Sr6TeS4Se (C2/m) by HSE -> density 4.008 g/cm³, mean distance to the nearest neighbour 3.013 Å, lattice constant a 7.596 Å, lattice constant b 13.14 Å, lattice constant c 7.592 Å, β of the conventional cell 109.8 °